1. 2H-MoTe₂ (space group P6₃/mmc), Si_Mo defect: DD-RSH-CAM r_min(Si–Te), charge state q = -2 2.61 Å, Δr(Si) from the lattice site, q = -2 0.91 Å